ordered Hf₀.₅Zr₀.₅NiSi₂ [Pm], (001)-plane biaxial strain: +1.5%
functional: LDA
density of states within about 0.2 eV of the Fermi level: 0.303 states/eV per atom
energy relative to the unstrained cell: 4.749 meV/atom
mean in-plane stress, positive in tension: 3.591 GPa

Pb₃HfTi₂O₉ [Cmmm]
functional: SevenNet-0+D3(BJ) (machine-learned potential)
remark: without LO-TO splitting
highest zone-center phonon: 803 cm-1